First-principles data

At the HLE17 level, TaInPb$_{2}$O$_{6}$ [P4/mmm] (remark: doubtful) shows a CBM effective mass of 0.52 mₑ.
According to TASK, Cs2AgAuCd2Se4 [C2/m] has a CBM effective mass of 0.42 mₑ.
At the HSE06 level, SrCaSbI [R3m] shows a CBM effective mass of 0.39 mₑ.
According to N12, ordered Cd$_{0.5}$Hg$_{0.25}$Zn$_{0.25}$Te [Pmm2] has a CBM effective mass of 0.03 mₑ.
At the SCAN level, BeMg3S2Te2 [R3m] shows a CBM effective mass of 0.27 mₑ.
At the r2SCAN level, Zn$_{2}$HgBeMg$_{2}$Te$_{3}$S$_{3}$ [P1] shows a CBM effective mass of 0.20 mₑ.
At the r2SCAN level, Al$_{2}$B$_{4}$As$_{3}$PSb$_{2}$ [Cm] (remark: doubtful) shows a CBM effective mass of 0.17 mₑ.
According to r2SCAN, SrNa$_{2}$SiO$_{4}$ [I-42m] has a CBM effective mass of 0.44 mₑ.